Computed values

compound	symmetry	system	theory	result
Cd2Zn3S4Se	I-4m2, tetragonal	fixed Mg2Zn3S4Se cell	DFT (r2SCAN)	average nearest-neighbor distance 2.382 Å; mean distance d_avg of the 4 nearest atoms from the Cd site 2.536 Å
Cu2GeSTe2	Imm2, orthorhombic	uniaxial [001] strain of +3%, laterally clamped	DFT (r2SCAN)	average nearest-neighbor distance 2.410 Å; shortest Cu nearest-neighbour distance 2.284 Å; distance from copper to the furthest atom in its first coordination sphere 2.284 Å
HfRuCuSi2	I-4m2	+2.25% biaxial strain in the (001) plane, other dimensions held	DFT (r2SCAN)	average nearest-neighbor distance 2.474 Å; shortest Hf nearest-neighbour distance 2.947 Å; distance from hafnium to the furthest atom in its first coordination sphere 3.218 Å
Ag5Pd	R32	on the lattice of Ag5In	DFT (r2SCAN)	average nearest-neighbor distance 2.928 Å; mean distance d_avg of the 12 nearest atoms from the Pd site 2.936 Å